First-principles data

- the reaction SiBrI* → SiI* + Br* on Mo/Si-terminated tetragonal MoSi2(110): optB88-vdW//rev-vdW-DF2 (remark: the same calculation in rev-vdW-DF2 missed its lab check; no saddle, as the path falls straight to the products) energy of the highest point on the proposed path relative to the adsorbed reactant 0.02 eV
- Na at the Σ3 (111)[1-10] symmetric tilt grain boundary in fcc Cu, substituting for Cu on the boundary plane, one solute atom per 0.66 nm²: DFT-r2SCAN (remark: this method missed its lab check) solute binding energy relative to a substitutional site in bulk Cu, negative if bound 0.00 eV
- bulk InSb (F-43m) in which 6.25% of the antimony sites are occupied by selenium (impurity density 9.0×10²⁰ cm⁻³), regular array of uncharged dopant atoms, r2SCAN+rVV10-optimized cell of the undoped host, spin-orbit effects omitted: TASK on r2SCAN geometries (remark: the same calculation in HSE06 missed its lab check) increase in the optical gap ΔEg,opt (undoped host, rigid bands, equal electron density) 1.219 eV, electron effective mass from the plasma frequency (undoped host, rigid bands, same n) 0.215 m_e, unscreened plasma energy of the undoped host in the rigid-band approximation at the same electron concentration 2.40 eV
- amorphous In-Ga-Zn-O (In:Ga:Zn = 5:1:6), O atom (bonded to 1 Ga and 3 Zn; 3.06 Å from the defect) at an O vacancy with one H 2.7 Å away (charge -1; as H on metal; the missing O was bonded to 1 In, 1 Ga and 1 Zn; the metals nearest to the vacant site are Ga at 1.6 Å, Zn at 1.7 Å, In at 2.3 Å, Zn at 3.2 Å and Zn at 3.7 Å): LAK on r2SCAN geometries (remark: such values missed their lab check; a learned potential made the glass; it may ionize in a larger cell; metals trap two of the electrons, and in HSE06 such forms are almost never as stable as charge +1) ¹⁷O quadrupolar coupling constant C_Q -1.73 MHz
- Fe_In-H complex near the a-HfO2/a-In2O3 interface, d_int = 3.0 Å (in a-In2O3, from interface #1): DFT-r2SCAN (remark: one site in one model; a metastable level in HSE06; the glass itself may hold the carrier; includes a wider rearrangement of the stack; involves a charge at which the stack's own anions bond to each other; not checked against measurements) (+3/+2) charge transition level above the VBM of amorphous In2O3 0.11 eV
- reaction Sc(acac)3* + H* → Sc(acac)2* + Hacac* on Sc/Si-terminated ScSi(010) (axes c < a < b), Hacac: acetylacetone (enol), acac: acetylacetonate: rev-vdW-DF2 Sc-O bond length in the transition state (breaking bond) 4.11 Å, length of the forming O-H bond in the transition state 1.32 Å, ν_imag of the transition state (magnitude, slab frozen) 1192 1/cm, Q_ads^TS (Bader, net) -2.52 e, change in forward activation energy on including zero-point energy -0.02 eV
- near-interface arsenic vacancy in the Al2O3/In-terminated InAs(001) stack, 5.1 Å deep in InAs, measured from interface 1 (upper cation-terminated (001) face of InAs against Al2O3), 4 In neighbours: TASK (remark: one site in one model; a metastable level in HSE06; the same calculation in HSE06 missed its lab check) thermodynamic charge transition level ε(+1/0) referenced to the InAs valence band maximum 0.57 eV, thermodynamic charge transition level ε(0/-1) referenced to the InAs valence band maximum 0.51 eV
- gaseous Al(iBu), name: isobutylaluminium: binary-encounter-Bethe (BEB) theory on Hartree-Fock orbitals with an ωB97M-V threshold (remark: this method missed its lab check) maximum total EI cross section 14.7 Å²
- amorphous GaZnO_x (Ga/Zn = 5/1), Ga atom (neighbours O at 1.83, 1.87 and 1.89 Å; H at 1.56 Å; nearest metal Ga at 3.01 Å; 1.56 Å from the defect) at an O vacancy with one H 3.9 Å away (charge +1; as H on metal; the missing O was bonded to 3 Ga; the metals nearest to the vacant site are Ga at 1.8 Å, Ga at 2.1 Å, Ga at 2.4 Å, Ga at 2.9 Å and Ga at 3.2 Å): HSE06 on r2SCAN geometries (remark: such values missed their lab check; a learned potential made the glass; the sign means little, as η is near 1) ⁷¹Ga quadrupole coupling C_Q (eQV_zz/h) -23.2 MHz, EFG asymmetry parameter η 0.93
- rhombohedral Pb2ZrTiO6 (PZT 50/50) (R3m), Re on the Ti site: DFT-HSE06 (remark: spin-orbit coupling matters here, and is left out; less sure for a partly filled d or f shell; the host's gap is unsure) trap level Et − Ev (+2/+3) 1.74 eV, trap depth Ec − Et (+2/+3) 2.18 eV
- amorphous Ga-Zn oxide (Ga:Zn = 2:1), O atom (bonded to 2 Ga and 1 Zn; 3.50 Å from the defect) at an O vacancy holding two H (charge 0; as two H on metals; the missing O was bonded to 2 Ga and 1 Zn; nearest metals Ga at 2.0 Å, Zn at 2.0 Å, Ga at 2.3 Å, Ga at 3.2 Å and Ga at 3.2 Å): LAK on r2SCAN geometries (remark: such values missed their lab check; a learned potential made the glass; the sign means little, as η is near 1) ¹⁷O quadrupolar coupling constant C_Q -4.87 MHz
- amorphous InZnO_x (In/Zn = 2/1), H atom (of a hydroxyl; nearest O at 0.975 and 2.02 Å; its O has Zn at 1.96 Å (which has 4 O), In at 2.30 Å (6 O), In at 2.30 Å (5 O)) at interstitial H (charge +1; as a hydroxyl; nearest metals In at 2.6 Å, Zn at 2.6 Å, In at 2.7 Å, In at 2.7 Å and In at 3.0 Å): HSE06 on r2SCAN geometries (remark: such values missed their lab check, which had only other elements; a learned potential made the glass; includes a lasting rearrangement of the glass) ²H quadrupole coupling constant C_Q 0.268 MHz, EFG asymmetry parameter η 0.04
- aqueous [Sr(C6H4O2)(OH)(H2O)5]⁻ ion, square antiprismatic, singlet, ligand bound by 2 phenolic O; ligand, in any protonation state: catecholate: ωB97M-V/SMD//B3LYP-D4 with 12 explicit outer waters (remark: a species often fell apart among outer waters) sum of IAO charges on the outer-shell water molecules -0.42 e
- diffusion of the interstitial Cu along the Σ9 (221)[1-10] symmetric tilt grain boundary in rock-salt TiN: RPBE (remark: not checked against measurements) diffusion barrier along [1-10] 1.36 eV
- bare (0001)-oriented Ru, band of the symmetric Ru-C stretch of CH2 bonded to C and two Ru (one mode per cell) at the reacting site after the step Et* → CH2=CH2* + H* (earlier: Et is adsorbed alone), slab model with a cell area of 1.0 nm²: DFT-PBEsol (remark: not checked against measurements; the product may have lower forms) IR intensity per cell from the dynamic dipole normal to the surface 0.2 km/mol
- amorphous In-Ga-Zn-O (In:Ga:Zn = 2:3:1), O atom (bonded to 1 In and 2 Zn at 1.86 to 2.06 Å), melt-quench model no. 3, without defects: LAK on r2SCAN geometries (remark: such values missed their lab check; a learned potential made the glass) ¹⁷O quadrupolar coupling constant C_Q 4.13 MHz
- amorphous HfO2 surface model (OH coverage = 6.7 nm⁻²), band of the Hf-O stretch of OH bonded to Hf (mixed with the bend of OH bonded to Hf; 2 modes per cell) at the reacting site before the step O-H* + HfCl4 → O-HfCl3* + HCl, slab model with a cell area of 1.2 nm²: rev-vdW-DF2 (remark: not checked against measurements; one small patch, and a learned potential made the glass) IR intensity per cell from the dynamic dipole normal to the surface 51 km/mol
- OH on the hfac-covered Rh(111) surface (1.3 hfac nm⁻²), 1.57 nm² cell, hfac: hexafluoroacetylacetonate: rev-vdW-DF2 net adsorbate charge (Bader partitioning of the electron density) -0.37 e, work function shift upon adsorption -0.01 eV, highest unscaled harmonic adsorbate frequency ω_max 3404 1/cm
- HfSiO4 (I41/amd), Al on Si's site next to B on Si's site, charge -1, spin 1/2, about Cs symmetry, nucleus: Si with 4 O at 1.63 to 1.64 Å, 4.15 Å from the atom with the most spin: DD-PBE0 on HSE06 geometries spin density integrated over the atom's Voronoi cell 0.000 electrons
- Ti(N(CH3)2)2Cl2 adsorbed on Al-terminated Al3Ti(110) precovered with 2.9 N(CH3)2 per nm², periodic surface cell of 1.4 square nanometres: rev-vdW-DF2 (remark: the layer rearranges into a higher form than its reference, and a lower one may exist) work function shift upon adsorption -0.09 eV, highest unscaled harmonic adsorbate frequency ω_max 3076 1/cm
- Ga2O3 in the amorphous phase, O atom (bonded to 3 Ga; 3.94 Å from the defect) at interstitial H (charge -1; as a hydroxyl; nearest metals Ga at 2.4 Å, Ga at 2.6 Å, Ga at 3.0 Å, Ga at 3.4 Å and Ga at 3.4 Å): DFT-r2SCAN (remark: not checked against measurements; a learned potential made the glass; metals trap two of the electrons; includes a lasting rearrangement of the glass; without the cell's charged background, about 0.2 eV higher per unit of positive charge; with the core hole its sign may differ) initial-state O 1s binding energy relative to the average for oxygen in the defect-free film 0.60 eV, O 1s BE shift (initial state only, same atom, defective minus pristine) 0.21 eV
- zinc-blende AlAs (F-43m), Be on Al's site next to O on As's site, charge 0, C3v symmetry: HSE06 at r2SCAN's lattice average O–Al bond length (3 bonds of the defect O, 64-site supercell, single k-point) 1.927 Å, average Be–As bond length (3 bonds of the defect Be, 64-site supercell, single k-point) 2.213 Å
- C substituting for Si close to the interface of SiO2 with the polar 4H-SiC surfaces, 2.3 Å inside the a-SiO2 layer, measured from interface 2 with the C-face (000-1) of 4H-SiC, site bonded to 4 O atoms: HISS (remark: one site in one model; a metastable level in HSE06; includes a wider rearrangement of the stack; involves a charge that breaks a bond of the interface's own; not converged with the cell's size; the same calculation in HSE06 missed its lab check) Et − Ev (0/-1), 4H-SiC 3.30 eV, Et − Ev (-1/-2), 4H-SiC 2.94 eV
- bixbyite In2O3 (Ia-3), Sn on In's site next to Zn on In's site, charge +1, spin 1/2, on the In site with 6 O at a mean 2.19 Å and the In site with 6 O at a mean 2.19 Å, about C1 symmetry, nucleus: O with 4 In at 2.15 to 2.29 Å, 2.66 Å from the atom with the most spin: PBEsol on HSE06 geometries (remark: a lower, rearranged state exists) isotropic hyperfine interaction with the oxygen-17 nucleus -7.05 MHz, anisotropic part b of the ¹⁷O hyperfine interaction (A∥ = a_iso + 2b) -22.1 MHz, ¹⁷O NQCC -1.44 MHz, spin density integrated over the atom's Voronoi cell 0.139 electrons